1,3-cyclohexadiene adsorbed on Mo(110) precovered with 10.7 CO per nm², 1.12 nm² cell, chd: 1,3-cyclohexadiene / rev-vdW-DF2 / longest C-C bond length within the adsorbate 1.54 Å